Calculated properties

| Crystal | Symmetry | Case | Functional | Lowest zone-center optical phonon frequency (negative if imaginary) [cm-1] |
|---|---|---|---|---|
| spinel CdCr2S4 | Fd-3m | +1% biaxial strain in the (001) plane | DFT (PBE) | 89.56 |
| RbCaBr2I | Pmma | - | MACE-MPA-0 (machine-learned potential) | -30.30 |